Simulation summary

YAuSi in P6_3/mmc
functional: r²SCAN
remark: In frozen waves, with the same functional and other k-points, the mode nearest to the one at 6 cm⁻¹ lies at 19i, so that frequency is doubtful
% change in a per 1% change in cell volume: 0.15
percentage change in lattice constant c for a volume change of 1%: 0.70

Mg3BN3 in P6_3/mmc
functional: r²SCAN
% change in a per 1% change in cell volume: 0.36
percentage change in lattice constant c for a volume change of 1%: 0.27